Calculated properties

With r2SCAN+rVV10, we obtain for the reaction Ru(PhEt)(Et-chd) → RuC8H12* + C8H10* (Ru(PhEt)(Et-chd) = (1-ethyl-1,4-cyclohexadiene)(ethylbenzene)ruthenium) on OH-terminated amorphous Ta2O5 (4.7 OH nm⁻²) (surface cell area 1.27 nm²) (remark: this method missed its lab check on barriers; a lower path may exist; crowded by its periodic images; one patch of a glass that a learned potential made; the saddle may be that of another motion; the slab has a lower form) an activation energy E_a referenced to the adsorbed state of 1.76 eV and a transition-state energy referenced to the reactants at infinite separation of 0.28 eV.